NH₂-functionalized reconstructed α-cristobalite SiO₂(101) after adsorbing 3.7 HF per square nanometre, 1.63 nm² cell by r²SCAN+rVV10 (remark: from a provisional projection; the surface is metastable, as it has a lower form) => ⟨ICOHP⟩ of H–N bonds, added H bound to 1 N -8.89 eV, ⟨ICOBI⟩(H–N), added H, CN_N = 1 0.87
reconstruction of the clean β-phase Si₃N₄ (0001) face, after HF adsorption (2.7 molecules nm⁻²), 1.50 nm² cell by r²SCAN+rVV10 (remark: a rebuilt layer, which a real surface needn't reach; from a provisional projection) => ⟨ICOHP⟩ of H–N bonds, added H bound to 1 N -8.82 eV, ⟨ICOBI⟩(H–N), added H, CN_N = 1 0.85